First-principles data

When the decomposition of surface-bound Rh(CH$_2$CHCH$_2$)$_2$ to surface-bound Rh(CH$_2$CHCH$_2$)(CH$_2$CHCH) and hydrogen adatom on Rh(100) is calculated with harmonic transition-state theory on optB88-vdW//rev-vdW-DF2 (remark: the same calculation in rev-vdW-DF2 missed its lab check on barriers), the base-10 logarithm of the forward reaction rate constant in s⁻¹ at 200 °C is 9.4, the base-10 logarithm of the forward reaction rate constant in s⁻¹ at 300 °C is 10.1, the base-10 logarithm of the forward reaction rate constant in s⁻¹ at 400 °C is 10.6 and the log10 of the reverse rate constant in s⁻¹ at 300 °C, per site at unit coverages is 6.9.
We ran harmonic transition-state theory on optB88-vdW//rev-vdW-DF2 on AlClI* → AlI* + Cl* on Al/Cu-terminated θ-CuAl$_2$(101) (remark: the same calculation in rev-vdW-DF2 missed its lab check on barriers; the surface itself rearranges) and found that its base-10 logarithm of the forward reaction rate constant in s⁻¹ at 200 °C is 7.9, its base-10 logarithm of the forward reaction rate constant in s⁻¹ at 300 °C is 8.7, its base-10 logarithm of the forward reaction rate constant in s⁻¹ at 400 °C is 9.2 and its log10 of the reverse rate constant in s⁻¹ at 300 °C, per site at unit coverages is 9.3.
We ran harmonic transition-state theory on r2SCAN+rVV10//rev-vdW-DF2 on adsorbed NH$_3$ + adsorbed F → adsorbed NH$_2$ + adsorbed HF on Al-terminated NiAl(100) (remark: the same calculation in rev-vdW-DF2 missed its lab check on barriers; a lower minimum lies just before the saddle; a reactant or product has no intact minimum) and found that its log10(k$_f$/s⁻¹) at 200 °C, per site at unit coverages is -7.6, its log10(k$_f$/s⁻¹) at 300 °C, per site at unit coverages is -4.2 and its log10(k$_f$/s⁻¹) at 400 °C, per site at unit coverages is -1.8.
When the reaction Zr(CH3O)(MeCp)2(CH3)* + H* → Zr(CH3O)(MeCp)2* + CH4* on Al-terminated D023-ZrAl3(110) is calculated with harmonic transition-state theory on RPBE//rev-vdW-DF2, the log10(k$_f$/s⁻¹) at 200 °C, per site at unit coverages is 2.4, the log10(k$_f$/s⁻¹) at 300 °C, per site at unit coverages is 4.0, the log10(k$_f$/s⁻¹) at 400 °C, per site at unit coverages is 5.2 and the log10 of the reverse rate constant in s⁻¹ at 300 °C, per site at unit coverages is -7.7.
We ran harmonic transition-state theory on RPBE//rev-vdW-DF2 on the decomposition of surface-bound NH$_2$N to surface-bound NH$_2$ and nitrogen adatom on Ir(100) and found that its base-10 logarithm of the forward reaction rate constant in s⁻¹ at 200 °C is 5.6, its base-10 logarithm of the forward reaction rate constant in s⁻¹ at 300 °C is 6.7, its base-10 logarithm of the forward reaction rate constant in s⁻¹ at 400 °C is 7.5 and its log10 of the reverse rate constant in s⁻¹ at 300 °C, per site at unit coverages is -2.0.
We ran harmonic transition-state theory on r2SCAN+rVV10//rev-vdW-DF2 on the reaction AlCpCl* → AlCl* + (Cp)* on Al/Rh-terminated RhAl(110) (remark: the same calculation in rev-vdW-DF2 missed its lab check on barriers; an adsorbate's ring lies on the surface, and has nearly left its metal) and found that its base-10 logarithm of the forward reaction rate constant in s⁻¹ at 200 °C is 9.6, its base-10 logarithm of the forward reaction rate constant in s⁻¹ at 300 °C is 10.3 and its base-10 logarithm of the forward reaction rate constant in s⁻¹ at 400 °C is 10.8.
We ran harmonic transition-state theory on optB88-vdW//rev-vdW-DF2 on the cleavage reaction N$_2$H$_4$(a) → 2 NH$_2$(a) on the CH$_2$CHCH$_2$-covered Ru(0001) facet (2.9 CH$_2$CHCH$_2$ per square nanometre) (slab cell with a surface area of 1.02 nm²) (remark: the same calculation in rev-vdW-DF2 missed its lab check on clean surfaces' barriers) and found that its base-10 logarithm of the forward reaction rate constant in s⁻¹ at 200 °C is 9.6, its base-10 logarithm of the forward reaction rate constant in s⁻¹ at 300 °C is 10.2, its base-10 logarithm of the forward reaction rate constant in s⁻¹ at 400 °C is 10.6 and its log10 of the reverse rate constant in s⁻¹ at 300 °C, per site at unit coverages is -7.6.
When the reaction Hf(CpH)* → Hf* + CpH* on Hf/N-terminated HfN(100) is calculated with harmonic transition-state theory on rev-vdW-DF2 (remark: this method missed its lab check on barriers; DFT didn't follow the whole path), the base-10 logarithm of the forward reaction rate constant in s⁻¹ at 200 °C is -12.1, the base-10 logarithm of the forward reaction rate constant in s⁻¹ at 300 °C is -7.9, the base-10 logarithm of the forward reaction rate constant in s⁻¹ at 400 °C is -5.0 and the log10 of the reverse rate constant in s⁻¹ at 300 °C, per site at unit coverages is 1.9.
When the reaction HCHO* → CH2* + O* on Al-terminated Ni2Al3(10-11) is calculated with harmonic transition-state theory on RPBE//rev-vdW-DF2, the base-10 logarithm of the forward reaction rate constant in s⁻¹ at 200 °C is 3.9, the base-10 logarithm of the forward reaction rate constant in s⁻¹ at 300 °C is 5.6, the base-10 logarithm of the forward reaction rate constant in s⁻¹ at 400 °C is 6.8, the log10 of the reverse rate constant in s⁻¹ at 300 °C, per site at unit coverages is -9.5 and the log10 of the probability of reaction per surface impingement from the gas at 300 °C is 0.0.
We ran harmonic transition-state theory on RPBE//rev-vdW-DF2 on the formation of Mo(acac)* and O* from MoO(acac)* on the Mo(321) facet (acac: acetylacetonate) and found that its base-10 logarithm of the forward reaction rate constant in s⁻¹ at 200 °C is 3.9, its base-10 logarithm of the forward reaction rate constant in s⁻¹ at 300 °C is 5.5, its base-10 logarithm of the forward reaction rate constant in s⁻¹ at 400 °C is 6.6 and its log10 of the reverse rate constant in s⁻¹ at 300 °C, per site at unit coverages is 8.7.
When the Langmuir–Hinshelwood step HCl* + O* → OH* + Cl* on Al/Ru-terminated RuAl(110) is calculated with harmonic transition-state theory on RPBE//rev-vdW-DF2, the log10(k$_f$/s⁻¹) at 200 °C, per site at unit coverages is 12.8, the log10(k$_f$/s⁻¹) at 300 °C, per site at unit coverages is 12.7, the log10(k$_f$/s⁻¹) at 400 °C, per site at unit coverages is 12.7 and the log10 of the reverse rate constant in s⁻¹ at 300 °C, per site at unit coverages is 5.8.
We ran harmonic transition-state theory on rev-vdW-DF2 on dissociation of adsorbed SiH$_3$N(CH$_3$)$_2$ into adsorbed N(CH$_3$)$_2$ and SiH$_3$ on the Si-terminated (111) surface of C54 TiSi$_2$ carrying 8.8 Br atoms per nm² (slab cell with a surface area of 1.36 nm²) (remark: this method missed its lab check on clean surfaces' barriers; the surface itself rearranges; an adsorbed state may be short-lived; it may split as it lands; the layer has a lower arrangement that the search missed; the layer rearranges into a higher form than its reference, and a lower one may exist; the search may have missed a lower arrangement of the layer; may include a further rebuilding of the surface; the layer is metastable; only an estimate, as no saddle converged; may be too fast, as any rise to the separated fragments isn't counted) and found that its base-10 logarithm of the forward reaction rate constant in s⁻¹ at 200 °C is -11.5, its base-10 logarithm of the forward reaction rate constant in s⁻¹ at 300 °C is -7.8 and its base-10 logarithm of the forward reaction rate constant in s⁻¹ at 400 °C is -5.2.